DFT results

* C2H5 adsorbed on Ru(0001) precovered with 1.3 cod per nm², 1.59 nm² cell, cod: 1,5-cyclooctadiene: r²SCAN+rVV10//rev-vdW-DF2 (remark: the same calculation in rev-vdW-DF2 missed its lab check on clean surfaces; the clean surface's cell may differ in width) change in adsorbate binding energy from the clean surface (positive = weakened, negative = strengthened) 0.23 eV